Relaxed structures from a DFT study of adsorbed atomic H on the (100) surface of TiN (Fm-3m); unreconstructed, with the step along [010], on the vicinal (501) surface with terraces 10.5 Å wide, one H per 8.4 Å of step

They can include metastable forms, forms that only their symmetry keeps from distorting, and reference structures, such as a clean host or a free molecule. Many lattices were held, and may come from another functional.

A slab (1 H, 50 N and 50 Ti atoms), relaxed in PBEsol with the first 48 atoms held:
101
Lattice="8.4218 0 0 0 10.7357 0 0 0 23.9" pbc="T T F"
Ti 0 7.432 5.495
N 2.105 7.432 5.495
Ti 4.211 7.432 5.495
N 6.316 7.432 5.495
N 0 9.497 5.908
Ti 2.105 9.497 5.908
N 4.211 9.497 5.908
Ti 6.316 9.497 5.908
Ti 0 0.826 6.321
N 2.105 0.826 6.321
Ti 4.211 0.826 6.321
N 6.316 0.826 6.321
N 0 2.89 6.734
Ti 2.105 2.89 6.734
N 4.211 2.89 6.734
Ti 6.316 2.89 6.734
Ti 0 4.955 7.147
N 2.105 4.955 7.147
Ti 4.211 4.955 7.147
N 6.316 4.955 7.147
N 0 7.02 7.56
Ti 2.105 7.02 7.56
N 4.211 7.02 7.56
Ti 6.316 7.02 7.56
Ti 0 9.084 7.973
N 2.105 9.084 7.973
Ti 4.211 9.084 7.973
N 6.316 9.084 7.973
N 0 0.413 8.385
Ti 2.105 0.413 8.385
N 4.211 0.413 8.385
Ti 6.316 0.413 8.385
Ti 0 2.477 8.798
N 2.105 2.477 8.798
Ti 4.211 2.477 8.798
N 6.316 2.477 8.798
N 0 4.542 9.211
Ti 2.105 4.542 9.211
N 4.211 4.542 9.211
Ti 6.316 4.542 9.211
Ti 0 6.607 9.624
N 2.105 6.607 9.624
Ti 4.211 6.607 9.624
N 6.316 6.607 9.624
N 0 8.671 10.037
Ti 2.105 8.671 10.037
N 4.211 8.671 10.037
Ti 6.316 8.671 10.037
N 2.108 0.005 10.434
N 6.32 0.005 10.434
Ti 0.003 0.004 10.468
Ti 4.214 0.004 10.466
N 4.216 2.07 10.85
N 0.005 2.073 10.851
Ti 2.102 2.071 10.875
Ti 6.33 2.071 10.875
N 2.111 4.128 11.317
Ti 4.216 4.113 11.346
N 6.322 4.128 11.318
Ti 0.005 4.119 11.358
N 0.005 6.185 11.702
Ti 2.084 6.19 11.673
N 4.216 6.188 11.69
Ti 6.349 6.19 11.673
Ti 0.006 8.231 12.081
N 2.109 8.245 12.086
N 6.325 8.245 12.087
Ti 4.217 8.254 12.08
N 0.008 10.31 12.493
Ti 2.121 10.288 12.47
N 4.219 10.312 12.492
Ti 6.316 10.288 12.47
Ti 0.009 1.649 12.91
N 2.111 1.644 12.919
Ti 4.22 1.634 12.889
N 6.329 1.644 12.919
N 0.009 3.723 13.39
N 4.22 3.721 13.419
Ti 2.141 3.827 13.46
Ti 6.3 3.826 13.461
Ti 4.219 5.888 13.649
Ti 0.009 5.844 13.79
N 2.128 5.822 13.785
N 6.312 5.822 13.785
Ti 2.112 7.868 14.039
Ti 6.329 7.868 14.039
N 0.01 7.838 14.221
N 4.221 7.835 14.222
Ti 0.01 9.9 14.43
Ti 4.221 9.888 14.428
N 2.118 9.861 14.606
N 6.324 9.861 14.605
Ti 2.064 1.18 14.837
Ti 6.38 1.179 14.837
N 4.222 1.144 15.009
N 0.011 1.155 15.041
Ti 4.222 3.02 15.281
Ti 0.012 3.173 15.263
N 2.149 3.119 15.418
N 6.295 3.119 15.418
H 0.01 5.087 15.56

A slab (1 H, 50 N and 50 Ti atoms), relaxed in PBEsol with the first 48 atoms held:
101
Lattice="8.4218 0 0 0 10.7357 0 0 0 23.9" pbc="T T F"
Ti 0 7.432 5.495
N 2.105 7.432 5.495
Ti 4.211 7.432 5.495
N 6.316 7.432 5.495
N 0 9.497 5.908
Ti 2.105 9.497 5.908
N 4.211 9.497 5.908
Ti 6.316 9.497 5.908
Ti 0 0.826 6.321
N 2.105 0.826 6.321
Ti 4.211 0.826 6.321
N 6.316 0.826 6.321
N 0 2.89 6.734
Ti 2.105 2.89 6.734
N 4.211 2.89 6.734
Ti 6.316 2.89 6.734
Ti 0 4.955 7.147
N 2.105 4.955 7.147
Ti 4.211 4.955 7.147
N 6.316 4.955 7.147
N 0 7.02 7.56
Ti 2.105 7.02 7.56
N 4.211 7.02 7.56
Ti 6.316 7.02 7.56
Ti 0 9.084 7.973
N 2.105 9.084 7.973
Ti 4.211 9.084 7.973
N 6.316 9.084 7.973
N 0 0.413 8.385
Ti 2.105 0.413 8.385
N 4.211 0.413 8.385
Ti 6.316 0.413 8.385
Ti 0 2.477 8.798
N 2.105 2.477 8.798
Ti 4.211 2.477 8.798
N 6.316 2.477 8.798
N 0 4.542 9.211
Ti 2.105 4.542 9.211
N 4.211 4.542 9.211
Ti 6.316 4.542 9.211
Ti 0 6.607 9.624
N 2.105 6.607 9.624
Ti 4.211 6.607 9.624
N 6.316 6.607 9.624
N 0 8.671 10.037
Ti 2.105 8.671 10.037
N 4.211 8.671 10.037
Ti 6.316 8.671 10.037
N 2.104 0.008 10.433
N 6.315 0.008 10.433
Ti 8.421 0.014 10.445
Ti 4.21 0.002 10.464
Ti 2.111 2.075 10.88
N 4.21 2.072 10.853
Ti 6.309 2.075 10.88
N 8.42 2.071 10.851
N 2.104 4.127 11.328
N 6.315 4.128 11.328
Ti 4.21 4.114 11.365
Ti 8.421 4.104 11.362
Ti 2.102 6.188 11.67
N 4.209 6.192 11.695
Ti 6.317 6.188 11.67
N 8.42 6.197 11.695
N 2.104 8.249 12.086
N 6.314 8.249 12.086
Ti 4.209 8.261 12.077
Ti 8.42 8.291 12.085
Ti 2.064 10.291 12.47
N 4.209 10.317 12.489
Ti 6.353 10.291 12.47
N 8.42 10.317 12.483
N 2.104 1.646 12.926
Ti 4.208 1.639 12.898
N 6.313 1.646 12.926
Ti 8.42 1.616 12.893
N 4.209 3.722 13.432
N 8.419 3.716 13.427
Ti 2.101 3.837 13.491
Ti 6.316 3.838 13.491
Ti 4.209 5.888 13.661
Ti 8.42 5.887 13.656
N 2.102 5.829 13.803
N 6.316 5.829 13.803
Ti 2.106 7.876 14.041
Ti 6.311 7.877 14.041
N 4.208 7.842 14.216
N 8.419 7.828 14.188
Ti 4.208 9.897 14.419
N 2.114 9.864 14.58
N 6.302 9.864 14.579
Ti 8.419 9.855 14.614
Ti 2.108 1.161 14.84
Ti 6.308 1.161 14.84
N 4.208 1.143 15.024
N 8.419 1.164 15.004
Ti 4.209 3.037 15.294
Ti 8.419 3.041 15.289
N 2.099 3.115 15.451
N 6.317 3.115 15.451
H 8.413 9.518 16.355

A slab (1 H, 50 N and 50 Ti atoms), relaxed in PBEsol with the first 48 atoms held:
101
Lattice="8.4218 0 0 0 10.7357 0 0 0 23.9" pbc="T T F"
Ti 0 7.432 5.495
N 2.105 7.432 5.495
Ti 4.211 7.432 5.495
N 6.316 7.432 5.495
N 0 9.497 5.908
Ti 2.105 9.497 5.908
N 4.211 9.497 5.908
Ti 6.316 9.497 5.908
Ti 0 0.826 6.321
N 2.105 0.826 6.321
Ti 4.211 0.826 6.321
N 6.316 0.826 6.321
N 0 2.89 6.734
Ti 2.105 2.89 6.734
N 4.211 2.89 6.734
Ti 6.316 2.89 6.734
Ti 0 4.955 7.147
N 2.105 4.955 7.147
Ti 4.211 4.955 7.147
N 6.316 4.955 7.147
N 0 7.02 7.56
Ti 2.105 7.02 7.56
N 4.211 7.02 7.56
Ti 6.316 7.02 7.56
Ti 0 9.084 7.973
N 2.105 9.084 7.973
Ti 4.211 9.084 7.973
N 6.316 9.084 7.973
N 0 0.413 8.385
Ti 2.105 0.413 8.385
N 4.211 0.413 8.385
Ti 6.316 0.413 8.385
Ti 0 2.477 8.798
N 2.105 2.477 8.798
Ti 4.211 2.477 8.798
N 6.316 2.477 8.798
N 0 4.542 9.211
Ti 2.105 4.542 9.211
N 4.211 4.542 9.211
Ti 6.316 4.542 9.211
Ti 0 6.607 9.624
N 2.105 6.607 9.624
Ti 4.211 6.607 9.624
N 6.316 6.607 9.624
N 0 8.671 10.037
Ti 2.105 8.671 10.037
N 4.211 8.671 10.037
Ti 6.316 8.671 10.037
N 2.105 0.007 10.441
N 6.316 0.01 10.434
Ti 4.22 0.008 10.47
Ti 8.412 0.008 10.47
N 0 2.078 10.856
Ti 2.105 2.085 10.894
N 4.211 2.078 10.856
Ti 6.316 2.086 10.879
N 2.105 4.142 11.322
N 6.316 4.134 11.324
Ti 4.213 4.116 11.358
Ti 8.419 4.116 11.358
N 0 6.197 11.692
Ti 2.105 6.21 11.679
N 4.211 6.197 11.692
Ti 6.316 6.188 11.662
Ti 0.02 8.271 12.086
N 2.105 8.268 12.092
Ti 4.191 8.271 12.086
N 6.316 8.252 12.08
Ti 2.105 10.326 12.396
N 4.216 10.32 12.495
Ti 6.316 10.3 12.467
N 8.417 10.32 12.495
Ti 0.021 1.635 12.902
Ti 4.19 1.635 12.902
N 2.105 1.666 12.921
N 6.316 1.657 12.921
N 4.213 3.728 13.428
N 8.419 3.728 13.428
Ti 2.105 3.835 13.48
Ti 6.316 3.855 13.482
Ti 0 5.895 13.657
Ti 4.211 5.895 13.657
N 2.105 5.834 13.812
N 6.316 5.833 13.803
Ti 2.105 7.837 14.041
Ti 6.316 7.865 14.025
N 4.213 7.844 14.231
N 8.42 7.844 14.231
Ti 4.264 9.899 14.442
Ti 8.369 9.899 14.442
N 6.316 9.865 14.605
Ti 2.105 1.194 14.84
Ti 6.316 1.192 14.831
N 4.216 1.149 15.027
N 8.417 1.149 15.027
N 2.105 9.766 15.069
Ti 4.218 3.044 15.291
Ti 8.415 3.044 15.291
N 2.105 3.105 15.466
N 6.316 3.135 15.456
H 2.105 9.502 16.074
